Simulation summary

Q: What does LDA on r2SCAN+rVV10 geometries give for a free-standing (201) film of 3 cation layers cut from antipolar orthorhombic (Pbca) Hf0.5Zr0.5O2 (indexed on a 10.0 × 5.2 × 5.1 Å cell, Hf and Zr in alternate planes, bare) (remark: not checked against measurements; the film left that phase as it relaxed, and what it became depends on the search)?
A: The surface excess energy per unit area relative to the parent crystal, averaged over both sides is 1.616 J m-2, the total energy relative to the bulk m-phase (P21/c) is 1281.8 meV per cation and the abs(E_vac(top face) − E_vac(bottom face)) is 0.03 eV.

Q: What does r2SCAN+rVV10 give for a substrate-free HfO2 film 8 cation layers thick, cut parallel to the (112) plane of the tetragonal P42/nmc crystal (indexed on a 3.6 × 3.6 × 5.2 Å cell, in-plane lattice relaxed, with areas as cut, bare) (remark: not checked against measurements; the film left that phase as it relaxed, and what it became depends on the search)?
A: The surface excess energy per unit area relative to the parent crystal, averaged over both sides is 1.539 J m-2, the total energy relative to the bulk m-phase (P21/c) is 564.3 meV per cation and the abs(E_vac(top face) − E_vac(bottom face)) is 0.02 eV.